We ran HSE06 on NbReMo$_{2}$Se$_{8}$ [Pmm2, #25] (biaxial ε$_{∥}$ = +1.5%, (010) plane) and found that its DOS within ~0.4 eV of E$_{F}$ is 0.271 states/eV per atom.
We ran WC on Mn$_{2}$FeCoAl$_{8}$ [I4/mmm, #139] and found that its DOS within ~0.4 eV of E$_{F}$ is 0.531 states/eV per atom, its spin polarization near the Fermi level is -27.94 % and its highest spin magnetic moment among all atomic sites is 1.029 μB.
When GdPb3 [R-3m] is calculated with r²SCAN, the DOS within ~0.4 eV of E$_{F}$ is 0.654 states/eV per atom, the spin polarization near the Fermi level is -9.04 % and the highest spin magnetic moment among all atomic sites is 7.164 μB.
When ZrWSn2Se4S4 [P-1] is calculated with r²SCAN+D3(BJ)-ATM, the DOS within ~0.4 eV of E$_{F}$ is 0.394 states/eV per atom.
When Zr$_{2}$S [P$\bar{3}$m1, #164] is calculated with PBEsol, the DOS within ~0.4 eV of E$_{F}$ is 0.569 states/eV per atom.
When NbVCo$_{10}$ [C2/m, #12] is calculated with r²SCAN+rVV10 (remark: doubtful), the DOS within ~0.4 eV of E$_{F}$ is 0.825 states/eV per atom, the spin polarization near the Fermi level is -55.98 % and the highest spin magnetic moment among all atomic sites is 1.789 μB.
When Ta$_{2}$TiFe$_{3}$Co$_{3}$Si$_{3}$ [Imm2, #44] is calculated with r²SCAN, the DOS within ~0.4 eV of E$_{F}$ is 0.349 states/eV per atom, the spin polarization near the Fermi level is 80.79 %, the largest normal-mode wavenumber at the simulation cell's Brillouin-zone center is 351.1 cm^-1, the highest spin magnetic moment among all atomic sites is 1.058 μB and the TiFeCoSi–TaFeCoSi mixing energy (F$\bar{4}$3m endmembers as reference) is 3.104 meV per atom.
When La$_{2}$Sc$_{4}$InGa$_{5}$ [I4/mmm, #139] is calculated with WC, the DOS within ~0.4 eV of E$_{F}$ is 0.632 states/eV per atom.